Calculated properties

| Compound | System | Method | Result |
|---|---|---|---|
| gaseous Al(SiH3)Cl2 | name: dichloro(silyl)aluminium | ωB97X-D3(BJ) | Hirshfeld charge of the aluminum atom 0.45 e; net Hirshfeld charge of the SiH3 fragment -0.04 e; Hirshfeld charge on each Cl atom -0.20 e |
| gaseous Al(SH)3⁻ | doublet, anion of: tris(sulfanyl)aluminium | ωB97X-D3(BJ) | Hirshfeld charge of the aluminum atom 0.03 e; Hirshfeld fragment charge per hydrosulfido ligand -0.34 e; unpaired spin population on aluminum from Hirshfeld analysis 0.72; Hirshfeld spin population on each sulfanyl ligand 0.09 |
| gaseous AlMe2(dmp)⁺ | doublet, cation of: (3-dimethylaminopropyl)dimethylaluminium | ωB97X-D3(BJ) | Hirshfeld charge of the aluminum atom 0.53 e; q_Hirshfeld per Me ligand -0.13 e; Hirshfeld charge on the 3-dimethylaminopropyl ligand 0.72 e; unpaired spin population on aluminum from Hirshfeld analysis 0.11; spin population (Hirshfeld) of each Me ligand 0.03; Hirshfeld spin population on the 3-dimethylaminopropyl ligand 0.81 |
| gaseous AlMe(SMe)⁻ | singlet, anion of: (methanethiolato)(methyl)aluminium | ωB97X-D3(BJ) | Hirshfeld charge of the aluminum atom -0.18 e; charge on the methyl ligand from Hirshfeld population analysis -0.38 e; Hirshfeld charge on the methanethiolato ligand -0.45 e |
| gaseous Al(CF3)Cl⁻ | singlet, anion of: chloro(trifluoromethyl)aluminium | ωB97X-D3(BJ) | Hirshfeld charge of the aluminum atom -0.12 e; CF3 Hirshfeld charge -0.49 e; Hirshfeld charge of the chlorine atom -0.40 e |
| gaseous AlMe2(O2CH)⁺ | doublet, cation of: (formato)dimethylaluminium | ωB97X-D3(BJ) | Hirshfeld charge of the aluminum atom 0.70 e; least positive methyl ligand charge (Hirshfeld) 0.01 e; maximum Hirshfeld charge on a single methyl ligand 0.30 e; Hirshfeld charge on the formato ligand -0.01 e; unpaired spin population on aluminum from Hirshfeld analysis 0.13; lowest Hirshfeld spin population among the CH3 ligands 0.15 |
| gaseous AlCl2(StBu)⁺ | doublet, cation of: (tert-butanethiolato)dichloroaluminium | ωB97X-D3(BJ) | Hirshfeld charge of the aluminum atom 0.54 e; Hirshfeld charge on each Cl atom -0.11 e; Hirshfeld charge on the tert-butanethiolato ligand 0.68 e; unpaired spin population on aluminum from Hirshfeld analysis 0.03; Hirshfeld atomic spin population of each Cl 0.01; Hirshfeld spin population on the tert-butanethiolato ligand 0.94 |
| gaseous AlMe2Br | name: bromodimethylaluminium | ωB97X-D3(BJ) | Hirshfeld charge of the aluminum atom 0.56 e; q_Hirshfeld per Me ligand -0.17 e; Hirshfeld charge of the bromine atom -0.21 e |
| gaseous Al(NMe2)2⁺ | singlet, cation of: bis(dimethylamido)aluminium | ωB97X-D3(BJ) | Hirshfeld charge of the aluminum atom 0.90 e; Hirshfeld charge per dimethylamido ligand 0.05 e |
| gaseous AlH(NEtMe)⁺ | singlet, cation of: (ethylmethylamido)hydridoaluminium | ωB97X-D3(BJ) | Hirshfeld charge of the aluminum atom 0.79 e; q_Hirshfeld(terminal H on central Al) -0.07 e; Hirshfeld charge on the NEtMe ligand 0.27 e |
| gaseous AlI2 | name: aluminium diiodide | ωB97X-D3(BJ) | Hirshfeld charge of the aluminum atom 0.28 e; Hirshfeld charge on each I atom -0.14 e; unpaired spin population on aluminum from Hirshfeld analysis 0.70; Hirshfeld atomic spin population of each I 0.15 |